Computed values

According to PBE+D3(BJ), a sheet of SnPt₂Se₃S₃ (remark: doubtful) has an ionization energy of 5.62 eV.
According to HSE06@PBE, a sheet of lithium bromide (LiBr) (both in-plane lattice constants changed by +1.6%) has an ionization energy of 8.08 eV.
At the PBEsol level, a sheet of SnGeO₄ (-1.6% uniaxial strain along the shortest lattice vector) shows an ionization energy of 8.56 eV.
According to HSE06@PBE, a sheet of In4SSe2Te3 (remark: doubtful) has an ionization energy of 4.91 eV.
According to RPBE+D3, a sheet of AlBP₂ has an ionization energy of 5.20 eV.
According to PBEsol, a sheet of Pb₂SSe (uniaxial strain of -2% in the sheet plane, transverse to the shortest primitive vector) (remark: doubtful) has an ionization energy of 4.16 eV.
According to r²SCAN, a sheet of molybdenum disulfide (MoS₂) (both in-plane lattice constants changed by -0.8%) has an ionization energy of 6.16 eV.
At the LDA level, a sheet of Mo3S4Se2 (+1% biaxial strain in its plane) (remark: doubtful) shows an ionization energy of 6.25 eV.